[transition-state theory on PBEsol with r2SCAN+rVV10's prefactor] a single Ti adatom on Cu(110) under 3% of biaxial compression (remark: not checked against measurements; the adatom is metastable, as it's lower once it enters or rearranges the surface): jump rate per path in the next-easiest direction after the easiest at 25 °C = 2e-17 s⁻¹, jump rate per path in the next-easiest direction after the easiest at 100 °C = 1.6e-11 s⁻¹, jump rate per path in the next-easiest direction after the easiest at 250 °C = 9.2e-05 s⁻¹, jump rate per path in the next-easiest direction after the easiest at 400 °C = 0.50 s⁻¹
[transition-state theory on r2SCAN+rVV10] single Mg adatom on Ge(100)-(2×1):H (1 H per Ge dimer atom) (remark: this method missed its lab check on barriers; the prefactor is assumed, and may be tenfold off): jump rate per path in the next-easiest direction after the easiest at 25 °C = 5e+08 s⁻¹, jump rate per path in the next-easiest direction after the easiest at 100 °C = 3e+09 s⁻¹, jump rate per path in the next-easiest direction after the easiest at 250 °C = 2.4e+10 s⁻¹, jump rate per path in the next-easiest direction after the easiest at 400 °C = 7.4e+10 s⁻¹
[transition-state theory on PBEsol with r2SCAN+rVV10's prefactor] single germanium adatom on a bare AlN(10-10) surface (remark: the same calculation in r2SCAN+rVV10 missed its lab check on barriers; assumes that the spin changes freely along the path): jump rate per path in the next-easiest direction after the easiest at 25 °C = 2e-17 s⁻¹, jump rate per path in the next-easiest direction after the easiest at 100 °C = 1.8e-11 s⁻¹, jump rate per path in the next-easiest direction after the easiest at 250 °C = 0.00012 s⁻¹, jump rate per path in the next-easiest direction after the easiest at 400 °C = 0.69 s⁻¹
[transition-state theory on r2SCAN+rVV10] individual Ag atom on the (110) surface of Al (remark: this method missed its lab check on barriers): jump rate per path in the next-easiest direction after the easiest at 25 °C = 0.0046 s⁻¹, jump rate per path in the next-easiest direction after the easiest at 100 °C = 4.4 s⁻¹, jump rate per path in the next-easiest direction after the easiest at 250 °C = 11000 s⁻¹, jump rate per path in the next-easiest direction after the easiest at 400 °C = 840000 s⁻¹
[transition-state theory on r2SCAN+rVV10] Ag adatom on Ag(110) (remark: this method missed its lab check on barriers): jump rate per path in the next-easiest direction after the easiest at 25 °C = 7.7e-07 s⁻¹, jump rate per path in the next-easiest direction after the easiest at 100 °C = 0.0040 s⁻¹, jump rate per path in the next-easiest direction after the easiest at 250 °C = 70 s⁻¹, jump rate per path in the next-easiest direction after the easiest at 400 °C = 16000 s⁻¹
[transition-state theory on RPBE with r2SCAN+rVV10's prefactor] individual Zn atom on the (211) surface of Mo (remark: the same calculation in r2SCAN+rVV10 missed its lab check on barriers): jump rate per path in the next-easiest direction after the easiest at 25 °C = 0.22 s⁻¹, jump rate per path in the next-easiest direction after the easiest at 100 °C = 110 s⁻¹, jump rate per path in the next-easiest direction after the easiest at 250 °C = 130000 s⁻¹, jump rate per path in the next-easiest direction after the easiest at 400 °C = 6.3e+06 s⁻¹
[transition-state theory on r2SCAN+rVV10] a single S adatom on bare InAs(110) (remark: this method missed its lab check on barriers): jump rate per path in the next-easiest direction after the easiest at 25 °C = 2.7e-08 s⁻¹, jump rate per path in the next-easiest direction after the easiest at 100 °C = 0.00033 s⁻¹, jump rate per path in the next-easiest direction after the easiest at 250 °C = 15 s⁻¹, jump rate per path in the next-easiest direction after the easiest at 400 °C = 5900 s⁻¹
[transition-state theory on PBEsol with r2SCAN+rVV10's prefactor] single sodium adatom on the clean (100) surface of silicon with a p(2×2) buckled-dimer reconstruction (remark: the same calculation in r2SCAN+rVV10 missed its lab check on barriers; probably depends on the cell's size): jump rate per path in the next-easiest direction after the easiest at 25 °C = 1.1e+06 s⁻¹, jump rate per path in the next-easiest direction after the easiest at 100 °C = 1.8e+07 s⁻¹, jump rate per path in the next-easiest direction after the easiest at 250 °C = 4.3e+08 s⁻¹, jump rate per path in the next-easiest direction after the easiest at 400 °C = 2.5e+09 s⁻¹